We ran r2SCAN meta-GGA on the C self-interstitial in 4H-SiC (4H polytype, charge 0, Cs symmetry, local vibrational mode: the highest of 4, mainly a stretch of C-C) (remark: the ground state's spin is unsure) and found that its share of the mode's kinetic energy (on a C 1.36 Å from the defect's C) is 0.52, its share of the mode's kinetic energy (on the defect's C) is 0.48 and its angle of the motion from the c axis (for the defect's C) is 58 degrees. We ran r2SCAN meta-GGA on In on Si's site next to N on Si's site in diamond cubic Si [Fd-3m] (charge 0, C3v symmetry, local vibrational mode: the only one, 2-fold degenerate) and found that its share of the mode's kinetic energy (on the defect's N) is 0.74, its share of the mode's kinetic energy (on a Si 1.91 Å from the defect's N, the higher in share of 2 such) is 0.07, its share of the mode's kinetic energy (on a Si 1.91 Å from the defect's N, the lower in share of 2 such) is 0.07 and its share of the mode's kinetic energy (on a Si 1.92 Å from the defect's N) is 0.07.